First-principles data

With DFT-HSE06, we obtain for a vacancy of Si in 3C-SiC (F-43m) (3C polytype, charge -1, spin 3/2, about Td symmetry) a net spin magnetization summed over all C sites of 2.87 electrons and a net spin magnetization summed over all Si sites of 0.13 electrons.